First-principles data

In experiments on Hf5Si3 (P63/mcm), the formation enthalpy is -559 kJ/mol (298 K). When tetragonal Hf5Si3 (#140) is calculated with r²SCAN, the formation energy is -0.74 eV per atom. We ran r²SCAN on orthorhombic Pd2O3 (#65) and found that its volume is 11.4 Å³ per atom. We ran HSE on Sb10F29 (Cm) and found that its theoretical band gap is 3.28 eV. When the (0001) trigonal TaMoTe2S2 surface (#164) is calculated with r2SCAN+rVV10, the work function is 6.01 eV. In experiments on AlAsO4 (alarsite, P3121), the density is 3.32 g/cm³. When triclinic AlAsO4 (#2) is calculated with r²SCAN, the density is 4.09 g/cm³, the energy above competing phases is 21 meV/atom and the cohesive energy is 5.12 eV/atom. When the (1 0 0) tetragonal CoRh2Zn surface (#123) is calculated with r²SCAN, the adsorption energy of O by r2SCAN is 0.01 eV. When TaSiP (P4/nmm) is calculated with r²SCAN, the bulk modulus is 185 GPa. When trigonal ScZr3C2 (#164) is calculated with r²SCAN (remark: the magnetic order is undecided), the magnetic moment is 0.11 μB per atom. When monoclinic TiGe2F8 (#7) is calculated with HSE, the theoretical band gap is 4.32 eV. When orthorhombic Sr4GeTe2 (#62) (non-spin-polarized) is calculated with r2SCAN+rVV10, the density is 4.41 g/cm³ and the cohesive energy is 3.74 eV/atom. When trigonal MgNi2Ge2 (#164) is calculated with HSE, the volume is 14.5 Å³ per atom. Experiment gives Sc2S3 (Fddd) a formation enthalpy of -1171.5 kJ/mol, or -2.4284 eV/atom (298 K). When orthorhombic Sc2S3 (#70) is calculated with r2SCAN+rVV10, the formation energy is -2.21 eV per atom. We ran r²SCAN on orthorhombic MoCoNi2 (#59) and found that its bulk modulus is 238 GPa. When triclinic K16Cd8OTe15 (#2) is calculated with r2SCAN+rVV10, the density is 3.96 g/cm³, the energy above competing phases is 16 meV/atom and the cohesive energy is 2.69 eV/atom. We ran r2SCAN+rVV10 on Na2LiBa4AgTe4F4 (P222) and found that its shear modulus is 21 GPa and its Young's modulus is 53 GPa. We ran HSE on Sr2CoMnSi2O10 (P21) and found that its theoretical band gap is 1.73 eV. In experiments on TeO3 (R-3c), the formation enthalpy is -352 kJ/mol. When beta-TeO3 is calculated with r2SCAN+rVV10, the formation energy is -1.01 eV per atom. When trigonal TaPt9Sn2 (#164) is calculated with r²SCAN, the formation energy is -0.48 eV per atom. We ran the Bethe-Salpeter equation (on r2SCAN's bands) on monoclinic Mg16TcAs7N24 (#6) and found that its binding energy of the lowest singlet exciton by the Bethe-Salpeter equation is 1.490 eV and its height of the lowest singlet exciton above the lowest triplet is 550.7 meV. When rhombohedral ordered MgTe0.5Se0.5 (#160) is calculated with HSEsol, the theoretical least direct gap is 2.55 eV, the theoretical band gap with spin-orbit coupling is 2.26 eV, the density is 3.62 g/cm³ and the energy above competing phases is 41 meV/atom. When tetragonal BiMgSbO6 (#102) is calculated with HSE, the theoretical band gap is 1.96 eV. When tetragonal Sr2MgO2Br2 (#139) is calculated with r2SCAN+rVV10, the shear modulus is 36 GPa and the Young's modulus is 87 GPa. When orthorhombic CsCuThTe3 (#63) is calculated with r²SCAN, the magnetic moment is 0.00 μB per atom. When Nb8RuRh7Ge8 (F-43m) is calculated with r²SCAN, the volume is 17.5 Å³ per atom.